Computed values

Within DD-PBE0, O_i in a-In-Zn-O (In:Zn = 2:1) (site whose q = 0 relaxed structure is a peroxide, In–O distances 2.20 and 2.26 Å to one O and 2.18, 2.26 and 2.31 Å to its partner) (remark: a learned potential made the glass; not checked against measurements, and a related check on crystals missed; one site in one model) is found to have a transition level ε(2−/0) measured down from the CBM of 0.60 eV and a transition level ε(2−/0) measured from the VBM of 1.86 eV.

Within r2SCAN+rVV10, the reaction O-Hf(C5H5)(NMe2)2* + OH → O-Hf(C5H5)(NMe2)(OH)* + NMe2 (ligand's substitution by a radical; following O-H* + HfCp(NMe2)3 → O-Hf(C5H5)(NMe2)2* + HNMe2; the grafted Hf is bonded to two O of the surface) on hydroxylated (-111) surface of monoclinic HfO2, bearing 2.3 terminal and 2.3 bridging OH groups per square nanometre (1.31 nm² supercell) is found to have a d(Hf-O) of the new bond, product of 2.10 Å.

Within rev-vdW-DF2, gaseous Cu(C9H13N2)2 (C9H13N2 has SMILES C(=C1CCC[N-]1)C1=NCCC1) (from the crystal with space group C2/c, 4 formula units per primitive cell) is found to have a μ of 0.01 D and an average copper–nitrogen bond length of 1.958 Å.

The reaction Hf(MeCp)2Me(OMe) → Hf(MeCp)2Me* + OMe* (Hf(MeCp)2Me(OMe) = methoxo(methyl)bis(methylcyclopentadienyl)hafnium) on bare Mo(110) slab (surface cell area 1.12 nm²) was studied in r2SCAN+rVV10 (remark: crowded by its periodic images), where its dTS(Hf–O) of the bond cleaved in the reaction equals 3.09 Å, its lower limit of the transition-state imaginary frequency equals 138 cm⁻¹ and its zero-point energy difference between the transition state and the separated reactants equals -0.22 eV.

Within r2SCAN+rVV10//rev-vdW-DF2, Al(CH3)3I adsorbed on Al-terminated theta-CuAl2(001) (remark: the same calculation in rev-vdW-DF2 missed its lab check; some starts fell apart, so it may be short-lived) is found to have a reaction energy to form it from solid aluminum and gaseous CH4, HI and H2 of -0.43 eV.

Within HSE06 on r2SCAN geometries, a Ga atom (neighbours O at 1.83, 1.87 and 1.88 Å; H at 1.62 Å; nearest metal Ga at 2.97 Å; 1.62 Å from the defect) at an O vacancy holding one H (charge -1; as H on metal; the missing O was bonded to 1 In, 1 Ga and 2 Zn; nearest metals Ga at 1.9 Å, Zn at 2.0 Å, In at 2.2 Å, Zn at 2.7 Å and Ga at 3.5 Å) in low-density a-InGaZnO4 (ρ = 5.53 g/cm³) (remark: such values missed their lab check; a learned potential made the glass; it may ionize in a larger cell; metals trap two of the electrons, and in HSE06 such forms are almost never as stable as charge +1) is found to have a nuclear quadrupole coupling constant C_Q of ⁷¹Ga of 26.9 MHz and an asymmetry parameter η of the electric field gradient tensor of 0.67.

Within DD-RSH-CAM, Re on Sc's site in ScAl7N8 (Cm) (an ordered alloy) is found to have a nearest-neighbour Re–N distance, charge state +1 of 1.90 Å, an off-center displacement of Re (charge state +1) of 0.21 Å, a nearest-neighbour Re–N distance, charge state 0 of 1.98 Å, an off-center displacement of Re (charge state 0) of 0.34 Å, a nearest-neighbour Re–N distance, charge state -1 of 2.10 Å and an off-center displacement of Re (charge state -1) of 0.20 Å.

Within rev-vdW-DF2, Ti(N(CH3)2)2(NH2)Cl adsorbed on N/Ti-terminated TiN(100) is found to have a total net Bader charge summed over the adsorbate atoms of -0.70 e, a work function shift on adsorption at 1 adsorbate per 1.07 nm² of 0.00 eV and a harmonic ν_max of the adsorbate of 3470 cm⁻¹.

the gas-phase reaction ZrCl4(SMe2) → ZrCl4 + Me2S was studied in r2SCAN-D4//PBE0-D3(BJ) (remark: not checked against measurements), where its bond dissociation energy at 298 K (as an enthalpy) equals 72.0 kJ/mol.

An O atom (neighbours Ga at 1.89 Å (which has 5 O), In at 2.02 Å (6 O), In at 2.19 Å (5 O)) in amorphous In-Ga oxide (In:Ga = 1:1) (defect-free, quenched sample 1, 1 eV broadening, energy scale calibrated to ZnO's measured peak) was studied in LAK with a full core hole on r2SCAN geometries (remark: such values missed their lab check; a learned potential made the glass), where its onset energy of the oxygen K-edge NEXAFS spectrum at the 0.25 Mb level equals 531.37 eV, its O K-edge absorption centroid position in the 528–548 eV window equals 538.63 eV, its X-ray absorption peak energy Ep (O K edge, 1st of 4 peaks) equals 533.0 eV, its E_peak (O K-edge XAS, 2nd of 4 peaks) equals 536.2 eV, its E_peak (O K-edge absorption, peak 3 of 4) equals 540.4 eV and its position of the 4th of 4 absorption peaks at the O K edge equals 542.5 eV.

Within r2SCAN, an O atom (neighbours Zn at 1.96 Å (which has 4 O), In at 2.05 Å (5 O), Zn at 2.09 Å (5 O), Zn at 2.27 Å (4 O); 2.55 Å from the defect) at interstitial H (charge -1; as H on metal; nearest metals Zn at 1.6 Å, Zn at 1.7 Å, Ga at 2.3 Å, Zn at 2.8 Å and In at 3.1 Å) in amorphous In-Ga-Zn oxide (In:Ga:Zn = 1:3:6) (remark: such values missed their lab check; a learned potential made the glass; usually not the lowest form at this charge) is found to have a ¹⁷O NMR quadrupolar coupling parameter C_Q of -3.50 MHz and an asymmetry parameter η of the electric field gradient tensor of 0.52.

Within scalar-relativistic MP2, an isolated pair of neutral Br and Nb atoms (lowest electronic state found, head-on collision, by centre-of-mass energy) (remark: not checked against measurements) is found to have a classical turning point at 30 eV of 1.412 Å, a classical turning point at 100 eV of 1.139 Å, a classical turning point at 300 eV of 0.880 Å, a classical turning point at 1000 eV of 0.629 Å and a classical turning point at 3000 eV of 0.4531 Å.

A C atom (in C2H5; bonded to 2 H and C, and to 2 Rh of the surface) of reacted ZnEt2 (split into C2H5Zn (on Rh) and C2H5 (on Rh)) on Rh(111) (clean surface) (surface coverage 1.01 nm⁻²) was studied in r2SCAN ΔSCF on r2SCAN+rVV10 geometries (remark: its lab check passed, but had no case like this; other products may be lower), where its binding energy of the C 1s photoemission line (zero at the Fermi level, calibrated using one measured line) equals 283.86 eV.

A Zn atom (neighbours O at 1.96, 1.97, 1.98 and 1.99 Å; nearest metal Ga at 3.14 Å; 5.21 Å from the defect) at interstitial H (charge 0; as a hydroxyl; nearest metals Ga at 2.4 Å, Zn at 2.5 Å, Ga at 2.6 Å, Zn at 2.7 Å and Zn at 2.8 Å) in Ga-Zn-O in the amorphous phase (Ga:Zn at. ratio 1:2) was studied in HSE06 on r2SCAN geometries (remark: a learned potential made the glass; this form is never the stable one in HSE06), where its integrated s spin density within the atom's PAW sphere equals 0.004 electrons, its p spin population ρp inside the atom's PAW sphere equals 0.003 electrons and its net spin of d character in the atom's projector augmented-wave sphere equals 0.002 electrons.

the surface reaction NO(ads) → N(ads) + O(ads) on Ru(0001) was studied in r2SCAN+rVV10//rev-vdW-DF2 (remark: not checked against measurements), where its energy change of the surface reaction, each species adsorbed on its own equals -2.66 eV.

Within HSE06, Ti_S (inner site) in free-standing monolayer TiS3 (remark: the same atoms are lower as another defect; the spin is unsure; may be a broken-symmetry spin state; a carrier spreads over the cell; such sites, shapes and spins missed their lab check) is found to have a total spin moment, charge state 0 of 2 Bohr magnetons.

Within binary-encounter-Bethe (BEB) theory on Hartree-Fock orbitals with an ωB97M-V threshold, gaseous BMe2Cl (name: chlorodimethylborane) (remark: not checked against measurements) is found to have a maximum total ionisation cross section by electron impact of 10.7 Å² and an electron energy at the peak of the ionisation cross section of 73 eV.

Within harmonic transition-state theory on rev-vdW-DF2, the reaction AlBr* → Al* + Br* on the Al/Sc-terminated Al3Sc(111) surface (remark: this method missed its lab check on barriers) is found to have a log10(kf/s⁻¹) at 200 °C of 11.1, a log10(kf/s⁻¹) at 300 °C of 11.4, a log10(kf/s⁻¹) at 400 °C of 11.5, a log10 of the site-normalized backward rate constant in s⁻¹ at unit coverages, 300 °C of 9.9 and a base-10 logarithm of the reactive sticking coefficient at 300 °C of 0.0.

Within harmonic transition-state theory on RPBE//rev-vdW-DF2, the dissociation of adsorbed CH3OH into adsorbed CH2OH and H on Mo/N-terminated β-Mo2N(001) (remark: the program warned about an electronic state) is found to have a log10 of the site-normalized backward rate constant in s⁻¹ at unit coverages, 300 °C of 3.9.

Within HSE06, interstitial H atom in the vicinity of the a-HfO2/a-In3GaZn2O8 interface (on the a-In3GaZn2O8 side, 3.0 Å from interface 1, bonds: 1 O at charge +1, 1 Hf and 1 Zn at charge -1) (remark: one site in one model; a metastable level; its depth differs with its charge; this method missed its lab check; includes rebonding) is found to have a vertical transition level relative to the a-In3GaZn2O8 valence band maximum, q = -1 → 0 of -0.18 eV, a relaxation energy after the vertical transition from charge -1 to 0 of 1.30 eV and a ΔQ (0/-1) of 8.9 amu^½ Å.

Within LDA, perovskite SrHfO3 with 1 Al for Hf and 1 F for O in 8 formula units (lowest arrangement found, stress-free, space group P1, pseudocubic axes a ≤ b ≤ c) (remark: not checked against measurements; includes local shifts around the defects) is found to have an average polar displacement of Hf along a of 0.000 Å, a mean polar displacement Δ_Hf along b of 0.006 Å, a mean Hf polar displacement along the c axis of 0.029 Å and a formal-charge ionic polarization of 2.4 μC cm⁻².

Within r2SCAN, an O atom (bonded to 3 In and 1 Zn; to 3 In without the defect; 2.77 Å from the defect) at interstitial H (charge -1; as H on metal; nearest metals Zn at 1.8 Å, In at 1.9 Å, Zn at 2.4 Å, In at 3.3 Å and Zn at 3.4 Å) in amorphous multicomponent oxide with In, Ga and Zn cations in a mole ratio of 2:1:2 (remark: such values missed their lab check; a learned potential made the glass; usually not the lowest form at this charge) is found to have a ¹⁷O NMR quadrupolar coupling parameter C_Q of -1.64 MHz and an asymmetry parameter η of the electric field gradient tensor of 0.81.

Within r2SCAN + T-matrix and Boltzmann transport, interstitial Si in zinc-blende GaAs (F-43m) (charge +2, no free-carrier scattering, 1e20 defects/cm³) (remark: this method missed its lab check on dopants that give free carriers; the defect's scattering is probably a little low) is found to have a lattice thermal conductivity κL at 300 K with the defect modeled as a massless force-constant perturbation of 28.1 W/mK.

Brittle cleavage along a (110) sheet of Ge solutes occupying Si lattice sites in Si (Fd-3m) (germanium sheet concentration 1.19/nm², equivalent to 1 in every 4 primitive planar cells, neutral supercell, split at an interlayer distance of 1.92 Å) was studied in r2SCAN, where its normal traction Tn at rigid opening δ = 2.2 Å equals 3.73 GPa.